First-principles data

Experimentally, SiC (P63mc) has a band gap of 3.3 eV (4H). At the GW (G₀W₀@PBE) level, 4H-SiC (started as P63mc (form 1)) shows a theoretical band gap of 3.11 eV.